Na2AlBS4 [C2]
functional: r2SCAN+rVV10
volume per atom: 19.2 Å³ per atom

RaBaZnN2 [C2/m, monoclinic]
functional: r2SCAN+rVV10
volume per atom: 19.6 Å³ per atom

Nb2MoO3 [P4/mmm, tetragonal]
functional: r2SCAN
magnetic moment per atom: 0.00 μB/atom

Li2NH [Pnma]
functional: r2SCAN
volumetric mass density: 1.44 g/cm3
energy above the convex hull of competing phases: -21 meV per atom
measured: Li2NH (anti-fluorite, Fm-3m): density 1.48 g/cm³

YRu2SiC [Cmcm, orthorhombic]
functional: r2SCAN
volumetric mass density: 7.36 g/cm3
energy above the convex hull of competing phases: -75 meV per atom
E_coh per atom: 6.49 eV/atom
N(EF): 0.45 per eV per atom

Cs2SCl6 [Fm-3m]
functional: time-dependent LDA
main EELS peak energy (TDDFT): 23.2 eV

SrPt2Al2 [P4/nmm]
functional: r2SCAN, from the optical spectrum
intraband plasma frequency: 4.93 eV

KAgI2 [Cmc21]
functional: PBEsol
magnetic moment per atom: 0.00 μB/atom